Calculated properties

According to ωB97M-V//PBE0-D3(BJ), the gas-phase reaction Rh(CH2CHCH2)(CO)2 → Rh(CH2CHCH2)(CO) + CO (remark: not checked against measurements) has a molar reaction enthalpy at 298 K of 176.0 kJ mol⁻¹.

According to HISS, an O vacancy with added H near the interface of amorphous HfO2 on amorphous In2O3 (1.0 Å into the amorphous HfO2 from interface 1) (remark: one site in one model; shallow levels aren't counted; the passivant doesn't stay bonded at the defect; a nearby site is lower; a lower state of another sort isn't counted; its depth differs with its charge) has a thermodynamically stable charge state for all Fermi levels in the gap of amorphous In$_{2}$O$_{3}$ of 3 e.

According to hybrid DFT (HSE06), interstitial silicon in zinc-blende silicon carbide (3C polytype, charge +1, spin 1/2, about Cs symmetry, nucleus: Si with 3 C at 1.77 to 1.98 Å and 4 Si at 2.14 to 2.39 Å, part of the defect, 2.14 Å from the atom with the most spin) (remark: this charge is never the stable one; the state is in doubt) has a N↑ − N↓ in the atom's Voronoi cell of 0.021 electrons, an atomic s spin population ρ$_{s}$ (PAW sphere) of 0.003 electrons, an atomic p spin population ρ$_{p}$ (PAW sphere) of 0.008 electrons and a d-projected spin magnetization within the atom's PAW sphere of 0.004 electrons.

According to hybrid DFT (HSE06), substitutional magnesium on the silicon site neighboring hydrogen at an interstitial site in beta-silicon nitride (P6$_{3}$/m) (charge 0, spin 1/2, about Cs symmetry, nucleus: N with 3 Si at 1.74 to 1.77 Å, 2.83 Å from the atom with the most spin, mean of 2 alike) has an atomic p spin population ρ$_{p}$ (PAW sphere) of 0.066 electrons.

At the hybrid DFT (HSE06) level, substitutional scandium on the aluminum site in CuAu-ordered GaAlAs$_{2}$ (an ordered alloy, with the pure elements as reservoirs) (remark: a hybrid suits this metal reservoir poorly; not checked against measurements) shows a midgap formation energy of -0.32 eV, a most stable charge state with the Fermi level at midgap of 0.00 e and an E$_{form}$ at the VBM (q = 0) of -0.32 eV.

At the scalar-relativistic r2SCAN level, an isolated pair of neutral B and N atoms (lowest electronic state found, relative to the separate atoms) (remark: not checked against measurements) shows an interaction energy at a separation of 0.6 Å of 66.16 eV, an interaction energy at a separation of 0.7 Å of 35.14 eV, an interaction energy at a separation of 0.8 Å of 16.42 eV, an interaction energy at a separation of 0.9 Å of 5.686 eV, an interaction energy at a separation of 1 Å of -0.230 eV and an interaction energy at a separation of 1.1 Å of -3.147 eV.

At the PBEsol on r2SCAN+rVV10 geometries level, perovskite SrTiO$_{3}$ with 1 Sr replaced by La and 1 Ti by Al in a supercell of 4 formula units (lowest arrangement found, stress-free, space group P2, pseudocubic axes a ≤ b ≤ c) (remark: not checked against measurements) shows a mean Born effective charge Z*$_{aa}$ of Ti of 6.63 e, a mean Born effective charge Z*$_{bb}$ of Ti of 6.35 e, an avg. Ti Born effective charge (BEC, cc component) of 6.43 e, a mean Born effective charge Z*$_{aa}$ of Al of 3.85 e, a mean Born effective charge Z*$_{bb}$ of Al of 3.92 e and an avg. Al Born effective charge (BEC, cc component) of 3.98 e.

According to LAK on r2SCAN geometries, an In atom (bonded to 5 O at 2.05 to 2.24 Å) in amorphous oxide with a metal composition of In:Ga:Zn = 1:1:4 (defect-free, quenched sample 1) (remark: such values missed their lab check, which had only other elements; a learned potential made the glass) has an indium-115 quadrupolar coupling C_Q of 322 MHz.

According to RPBE//rev-vdW-DF2, the 1:1 reaction of gaseous W(CH$_{3}$)$_{6}$ and Si$_{2}$H$_{6}$ yielding solid WSi$_{2}$ plus 3 H$_{2}$ and 6 CH$_{3}$ in the gas phase (remark: this method missed its lab check, putting depositions too far uphill) has a reaction energy (electronic) of 5.38 eV, a Δ$_{r}$G at 200 °C, p$_{i}$ = 1 bar for every gas of 0.11 eV, a Δ$_{r}$G at 300 °C, p$_{i}$ = 1 bar for every gas of -0.84 eV and a Δ$_{r}$G at 400 °C, p$_{i}$ = 1 bar for every gas of -1.78 eV.

According to scalar-relativistic CCSD(T), an isolated neutral F–Pb atom pair (lowest electronic state found, spin-unrestricted) (remark: unlike r2SCAN's) has a net number of unpaired spins at a separation of 0.35 Å of 3 and a net number of unpaired spins at a separation of 0.9 Å of 1.

According to RPBE//rev-vdW-DF2, CH$_{2}$NHC* on Ni(111) (remark: the same calculation in rev-vdW-DF2 missed its lab check) has a reaction energy to form it from the gases CH$_{4}$, NH$_{3}$ and H$_{2}$ of 4.03 eV.

According to DFT (r2SCAN), an O atom (bonded to 1 In, 1 Ga and 2 Zn; 2.86 Å from the defect) at an O vacancy (charge 0; the missing O was bonded to 1 In, 1 Ga and 2 Zn; nearest metals Ga at 1.8 Å, Zn at 1.9 Å, Zn at 2.4 Å, In at 2.5 Å and In at 3.4 Å) in amorphous In-Ga-Zn oxide (In:Ga:Zn = 3:1:2) (remark: not checked against measurements; a learned potential made the glass; with the core hole its sign may differ) has a ΔE$_{B}$(O 1s, initial state) with respect to the pristine-film O average of 0.72 eV and an O 1s binding energy shift without final-state effects, relative to the same atom in the absence of the defect of 0.11 eV.

According to DFT (PBEsol), NbRhSi (Pnma) (r2SCAN structure, axes b < a < c) has a ballistic-limit conductance per cross-sectional area, current crossing the (111) plane of 0.170 ×10¹⁵ S/m².

At the DFT (r2SCAN) level, a Zn atom (bonded to 4 O at 1.93 to 2.05 Å) in amorphous oxide with a metal composition of In:Ga:Zn = 1:1:2 (defect-free, quenched sample 3) (remark: such values missed their lab check; a learned potential made the glass) shows a ⁶⁷Zn quadrupole coupling C_Q (eQV_zz/h) of 21.7 MHz and an EFG asymmetry parameter η of 0.43.

At the r2SCAN+rVV10 level, the 180° wall between polar domains on the (11-20) plane of wurtzite Al$_{0.333}$Sc$_{0.333}$Ga$_{0.333}$N (the armchair inversion boundary, one random arrangement of 240 sites) shows a single-domain lattice parameter a of 3.277 angstrom and a cell length c (monodomain) of 5.110 angstrom.

At the r2SCAN with semicore states level, an In atom (bonded to 5 O at 2.05 to 2.30 Å) in InGaZnO$_{4}$ (amorphous, low density, 5.24 g/cm³) (defect-free, quenched sample 8) (remark: such values missed their lab check, which had only other elements; a learned potential made the glass) shows an indium-115 quadrupolar coupling C_Q of -72 MHz.